formula, symmetry, case, theory, remark, result
tetragonal KInCl4, "I41/a, tetragonal", -, DFT (r2SCAN), -, total magnetic moment per atom 0.00 μB/atom
KNaMg2H3F3, R-3m, -, hybrid DFT (HSE06), -, theoretical band-gap energy 4.94 eV
orthorhombic Li2PdH3, "Immm, orthorhombic", -, DFT (r2SCAN), -, ΔEf -0.40 eV per atom
monoclinic Ga2GeS5, "C2, monoclinic", -, DFT (r2SCAN), -, total magnetic moment per atom 0.00 μB/atom
monoclinic KNa2B3O6, "Cc, monoclinic", -, DFT (r2SCAN), -, mass density 2.46 g/cm³; E_coh per atom 5.65 eV per atom
CdGeO3 ilmenite, R-3, -, DFT (r2SCAN), -, electron effective mass 0.23 m_0
orthorhombic YRuSi, "Pnma, orthorhombic", -, DFT (PBEsol), -, volume 17.4 Å^3/atom
tetragonal K2MgF4, "I4/mmm, tetragonal", -, rev-vdW-DF2, -, ΔEf -3.27 eV per atom
rhombohedral CuNbO3, "R3c, rhombohedral", -, r2SCAN+rVV10, -, mass density 6.18 g/cm³; decomposition energy ΔEd (compound minus competing phases) 73 meV atom⁻¹; E_coh per atom 6.03 eV per atom
hexagonal KBaP, "P-62m, hexagonal", -, r2SCAN+rVV10, without LO-TO splitting, highest-frequency Γ mode without LO–TO splitting 240 cm^-1
tetragonal Rb2InBrCl2, "P4/nmm, tetragonal", -, optB86b-vdW, -, volume 35.4 Å^3/atom
Li3UF6, P4mm, -, r2SCAN+U, the magnetic order is undecided, total magnetic moment per atom 0.30 μB/atom
cubic Cd3Ga4MoO12, "Ia-3, cubic", -, DFT (r2SCAN), -, mass density 6.38 g/cm³; decomposition energy ΔEd (compound minus competing phases) 69 meV atom⁻¹; E_coh per atom 4.53 eV per atom
trigonal Sc2CBr2, "P-3m1, trigonal", -, HSE06+D3, -, theoretical band-gap energy 1.42 eV
Sr3Ag2Te2, R-3m, -, DFT (r2SCAN), -, mass density 5.26 g/cm³; decomposition energy ΔEd (compound minus competing phases) 26 meV atom⁻¹; E_coh per atom 3.50 eV per atom; DOS at EF 0.16 per eV per atom
K2ZrAs2O6, R-3m, -, r2SCANh, -, volume 15.6 Å^3/atom
orthorhombic SrCaTi2O6, "Pbcm, orthorhombic", -, r2SCAN+rVV10, -, volume 11.5 Å^3/atom
tetragonal ThZr(CN2)N2, "P4mm, tetragonal", -, DFT (r2SCAN), -, ΔEf -1.27 eV per atom
monoclinic AgPbMgF5, "P21/c, monoclinic", -, DFT (r2SCAN), -, volume 13.3 Å^3/atom
antiperovskite Fe3SnN, "Pm-3m, cubic", -, DFT (PBE), -, mass density 8.45 g/cm³; decomposition energy ΔEd (compound minus competing phases) 48 meV atom⁻¹; E_coh per atom 4.64 eV per atom; DOS at EF 1.02 per eV per atom
rhombohedral LiMgF3, "R3c, rhombohedral", -, DFT (r2SCAN), -, static εr 6.8
rhombohedral Rh3PbBiS2, "R-3m, rhombohedral", -, DFT (PBEsol), -, volume 18.5 Å^3/atom
tetragonal Th2Au, "I4/mcm, tetragonal", -, DFT (r2SCAN), -, mass density 13.08 g/cm³; decomposition energy ΔEd (compound minus competing phases) -2 meV atom⁻¹; E_coh per atom 5.56 eV per atom; DOS at EF 1.15 per eV per atom
monoclinic Ba2NdBiO6, "C2/m, monoclinic", -, DFT (r2SCAN), -, volume 16.7 Å^3/atom
monoclinic mercury(II) metavanadate (HgV2O6), "C2/m, monoclinic", -, DFT (r2SCAN), -, optical dielectric constant 5.72
monoclinic Hg2I3Cl, "C2, monoclinic", -, HSE06+D3, -, theoretical band-gap energy 2.28 eV
tetragonal Ca3Cu2N3, "I4/mmm, tetragonal", -, DFT (r2SCAN), -, theoretical band-gap energy 0.00 eV
hexagonal LaOs3Al2, "P6/mmm, hexagonal", -, DFT (r2SCAN), -, mass density 11.93 g/cm³; decomposition energy ΔEd (compound minus competing phases) 114 meV atom⁻¹; E_coh per atom 6.18 eV per atom; DOS at EF 0.69 per eV per atom
Zn2Pt3O8, C2/m, temperature: 300, Boltzmann equation in r2SCAN, -, average lattice thermal conductivity at 300 K from the Boltzmann transport equation with r2SCAN 32.36 W/m·K; fractional contribution of intermode tunnelling to κph at T = 300 K from the phonon Boltzmann equation in r2SCAN 1 %
triclinic Bi2HgSnF5, "P-1, triclinic", -, DFT (r2SCAN), -, ΔEf -1.91 eV per atom
tetragonal BaNbN2, "P4/nmm, tetragonal", -, r2SCAN+rVV10, -, ΔEf -1.21 eV per atom
hexagonal Ba3SrIrPt3, "P63/mmc, hexagonal", "ion: Pt, by: vacancy, directions: 1", a learned potential (on structures that it relaxed and DFT didn't), -, platinum vacancy migration energy Em (machine-learning interatomic potential) 0.43 eV